1. B2 Ca1 La1 Ni6 Pt2 (P6/mmm, no. 191), neutral La_{Pt} center, 36-atom simulation cell: PBEsol density of states within about 0.4 eV of the Fermi level 0.409 states/eV per atom
2. zinc-blende CdTe, Zr_{Cd} center, 1 out of 16: TM (remark: doubtful: the moment doesn't fit the electron count, so bands are partly filled on this k-mesh) net spin moment of the cell 1.749 μB, largest spin moment on one atom 0.980 μB
3. Ba1 Pt1 Sr1(110) surface (F-43m, no. 216), 5.3 Å thick: r2SCAN+SOC work function 2.40 eV
4. stannite Cu2CdGeSe4 (I-42m, no. 121), In_{Cu} center, 1 out of 8: PET-OMat-S (machine-learned potential) substitution energy 0.52 eV
5. Hf4S5Te3 (Pm), Sb substituting for Te (site 3 of 3), 1 in 6: r2SCAN+D3(BJ) (remark: doubtful: it includes the strain energy of another functional's geometry) substitution energy 1.75 eV
6. Ga4 Pd1 Pt1 Sc2(010) surface (Amm2, no. 38), 4.2 Å thick: r2SCAN mean distance to the nearest neighbour 2.581 Å, distance between the film's outermost nuclei 2.574 Å, shortest distance between two atoms 2.508 Å
7. ZnAl3 (C2/m), (010) surface, 8.4 Å film: r2SCAN density of states within about 0.2 eV of the Fermi level 0.382 states/eV per atom
8. Cl6 In1 Ti1 Tl2 (R-3, no. 148): PBEsol+DMFT largest lasting moment of a d shell in the paramagnet 1.001 μB, largest instantaneous moment of a d shell 1.397 μB
9. Mn1 Nb4 Ta3 (P4/mmm, no. 123): SevenNet-0 (machine-learned potential) shear modulus (Hill average) 20.57 GPa, Young's modulus (Hill average) 59.63 GPa, elastic constant C11 243.9 GPa, elastic constant C12 190.3 GPa, elastic constant C13 180.2 GPa, elastic constant C33 203.1 GPa
10. Hf6 In1 N1(11-20) surface (R-3, no. 148), 8.4 Å thick: HSE06 calculated band gap 0.00 eV
11. Ba1 P1 Pd2 Sb1 (Fmmm, no. 69), As_{P} center, 1 out of 6: LDA (remark: doubtful: it includes the strain energy of another functional's geometry) substitution energy 0.07 eV
12. ZrNiGe (P63mc): MGGAC density of states within about 0.2 eV of the Fermi level 0.252 states/eV per atom
13. Fe1 Ir2 Pd1(11-20) surface (R3m, no. 160), 5.4 Å thick: PBEsol surface energy 2.81 J/m2
14. delafossite LaCuO2, Gd_{La} center, 1 out of 13: PBEsol net spin moment of the cell 7 μB, largest spin moment on one atom 6.783 μB
15. Mn2 Ni1 Pt6(001) surface (Fmmm, no. 69), 11.6 Å thick: MACE-MPA-0 (machine-learned potential) (remark: not the ground state) surface energy 1.94 J/m2
16. Bi1 In4 Sb3 (I4mm, no. 107): r2SCAN (remark: doubtful: it relaxed to a cell whose proportions differ from the given one's by over 8%) volume 30.5 Å³/atom
17. fluorite-type AuGa2(111) surface, 3.5 Å thick: LDA (remark: doubtful) work function 4.48 eV
18. B2 Cr1 Ga1 O6 (R-3, no. 148): mBEEF largest spin moment on one atom 2.941 μB
19. Al1 Cu2 Sc1(110) surface (Fm-3m, no. 225), 8.7 Å thick: rVV10 work function 4.07 eV
20. Cu3 In1 O2 (Cmce, no. 64): PBEsol bulk modulus 58 GPa
21. HfPdSi (Pnma), (001) surface, 7.5 Å film: PBEsol surface energy 2.61 J/m2
22. AsSeCl (C2/m), sheet, 3 layers: HSE12 electron affinity 4.64 eV
23. Ca3 In1 N3 (P63/m, no. 176), neutral V_{In} center, 28-site supercell, all Δμ = 0 relative to the elemental phases: PBEsol formation energy 3.60 eV
24. Sr2Au3Zn4Al (C222), Ag substituting for Au (5-fold site), 1 in 9: HSE06 (remark: doubtful: the cells may differ in a second way, such as a distortion that only some of them made, so their differences needn't come from the stated change) density of states within about 0.4 eV of the Fermi level 0.382 states/eV per atom
25. Ge1 Y1 (I41/amd, no. 141): r2SCAN lattice constant a 4.119 Å, lattice constant c 21.53 Å, density 5.873 g/cm³, mean distance to the nearest neighbour 2.866 Å, shortest distance between two atoms 2.766 Å
26. Ba3 Cl2 Si1(100) surface (Immm, no. 71), 11.7 Å thick: r2SCAN surface energy 0.58 J/m2
27. Mo1 Ta1(100) surface (P4/nmm, no. 129), 9.6 Å thick: r2SCAN surface energy 3.51 J/m2
28. Al1 Cu1 Te2 (I-42d, no. 122), Ge_{Cu} center, 1 out of 8: PBEsol+D3(BJ) (remark: doubtful: it includes the strain energy of another functional's geometry) substitution energy 2.29 eV
29. Br2 I1 Sc1 (C2/m, no. 12), Y_{Sc} center, 1 out of 8: optB86b-vdW (remark: doubtful: it includes the strain energy of another functional's geometry) substitution energy -0.61 eV
30. Ti2Mo2AlC3 (P3m1): HSE06 density of states within about 0.4 eV of the Fermi level 0.302 states/eV per atom
31. Au1 Pd1 Sn2 Sr1 (P4/nmm, no. 129): HSE06 calculated band gap 0.00 eV
32. Fe1 Ga1 Mn1 Mo1 (F-43m, no. 216), Sn_{Ga} center, 1 out of 8: r2SCAN density of states within about 0.4 eV of the Fermi level 0.361 states/eV per atom